Simulation summary

1. decomposition of surface-bound Ir(CH2CHCH2)(CO)3 to surface-bound Ir(CH2CHCH)(CO)3 and hydrogen adatom on Ir(111): rev-vdW-DF2 (remark: the barrier may be far too high, as the path may not begin at the reactant's lowest pose; it probably has a faster way to split) C-H distance in the transition state (breaking bond) 1.47 Å, magnitude of the transition state's imaginary frequency (rigid slab) 743 cm-1, net Bader charge on the adsorbate in the transition state -0.39 e, zero-point correction to the forward barrier -0.18 eV
2. reaction Rh(acac)(cod)* → Rh(cyclo[CH2CH2CHCHCH2CHCHCH])(acac)* + H* on Rh(111) precovered with 11.4 Al per nm², 1.57 nm² cell, acac: acetylacetonate, cod: 1,5-cyclooctadiene: rev-vdW-DF2 (remark: the layer has a lower arrangement that the search missed; the search may have missed a lower arrangement of the layer) C-H distance in the transition state (breaking bond) 1.92 Å, magnitude of the transition state's imaginary frequency (rigid slab) 595 cm-1, net Bader charge on the adsorbate in the transition state -4.75 e, zero-point correction to the forward barrier -0.27 eV
3. CH3CH2CH2C* → CH3CH2CHC* + H* on Al/Ru-terminated RuAl(110): rev-vdW-DF2 C-H distance in the transition state (breaking bond) 1.64 Å, magnitude of the transition state's imaginary frequency (rigid slab) 786 cm-1, net Bader charge on the adsorbate in the transition state -0.66 e, zero-point correction to the forward barrier -0.15 eV
4. reaction Ru(C6H6)(tmm)* → Ru(CH2C(CH)CH2)(C6H6)* + H* on Ru(0001) precovered with 10.1 O per nm², 1.59 nm² cell, tmm: trimethylenemethane: rev-vdW-DF2 C-H distance in the transition state (breaking bond) 1.61 Å, magnitude of the transition state's imaginary frequency (rigid slab) 886 cm-1, net Bader charge on the adsorbate in the transition state 0.28 e, zero-point correction to the forward barrier -0.17 eV